Compound  Space group  System  Functional  Result
YAgSn2  P4/mmm  (110)-oriented surface  DFT (r2SCAN)  specific surface energy 0.86 J m⁻²
zinc silicate phase II  -  -  the study of doping limits (r2SCAN, against HSE06's band edges)  VBM-referenced Fermi energy at the hole-doping limit 1.03 eV; n-type Fermi-level pinning position below the conduction band edge -0.53 eV
Cu2PtSiSe4  I-42m  (101)-oriented surface, sites: 1  RPA, on RPBE's structures  H adsorption energy (RPA) -0.51 eV
K8Sr8BiV7O32  P1  -  DFT (r2SCAN)  E_hull (compound itself excluded from the hull) 27 meV/atom
LaPtGe  P63/mmc  -  DFT (r2SCAN)  average volume per atom 23.1 Å³/atom
LaW2AsO9  C2/c  F_O  the study of a defect in HSE06 (on r2SCAN's structures)  HSE06 dopant donor ionization energy EC − ED 1.64 eV; HSE06 defect acceptor level above the VBM 3.44 eV; HSE06 ionization energy of the deepest defect level, measured from the nearer band edge 1.64 eV
YMoB4  Pbam  -  r2SCAN+rVV10  net spin moment 0.00 μB per atom
Zn4In3Ga3As6Te4  P1  -  r2SCAN+rVV10  ρ_calc 5.60 g/cm^3; E_hull (compound itself excluded from the hull) 38 meV/atom; energy of cohesion 3.02 eV atom⁻¹
FeCrO(PO4)  Pnma  -  r2SCAN+U  G-modulus 79 GPa; Young's modulus 203 GPa
Mg2VN3  Cmc21  (100)-oriented surface  r2SCAN+rVV10  specific surface energy 1.53 J m⁻²
LiBiTeSe  R3m  Vac_Bi^{0}, Bi-rich regime  r2SCAN+rVV10  E_f 2.75 eV
Mo23Rh4Al3  P4/mmm  -  DFT (r2SCAN)  surface energy of the most stable facet and termination 2.99 J m⁻²